First-principles data

Q: What does HSE06 give for monoclinic MnBi2Se4 (space group C2/m)?
A: The calculated band gap Eg is 1.5 eV.

Task: estimate the HSE06 result for tetragonal SrAs2F12 (space group I-42d).
Answer: calculated band gap Eg 8.3 eV